Computed values

tetragonal YScV2O8 [I-4m2, tetragonal] by DFT-r2SCAN -> magnetic moment per atom 0.00 μ_B/atom
triclinic Ag2C3S3 [P-1, triclinic] by DFT-r2SCAN -> magnetic moment per atom 0.00 μ_B/atom